Simulation summary

PBE predicts that the NiCoO₂ (112̄0) surface in R3̄m (d_slab = 8.3 Å) has a calculated energy band gap of 0.0 eV.

HSE06 predicts that Cu2InAlO4 in C2/m has a calculated energy band gap of 2.2 eV.